First-principles data

Within HSE06, a neutral sulfur vacancy defect (site 4 of 4) in triclinic HgCd<sub>5</sub>S<sub>4</sub>Te<sub>2</sub> (space group P1, triclinic) (calculated in a cell of 24 atoms) is found to have a mean outward shift of the defect site's first shell of neighbours of -0.066 Å and a largest shift of a host atom of 1.126 Å. Within PBEsol, a neutral cobalt vacancy defect (next to 8 Ga) in tetragonal Ga<sub>3</sub>ZnCo<sub>4</sub> (space group P4/mmm, tetragonal) (calculated in a cell of 32 atoms) is found to have a mean outward shift of the defect site's first shell of neighbours of -0.054 Å and a largest shift of a host atom of 0.058 Å.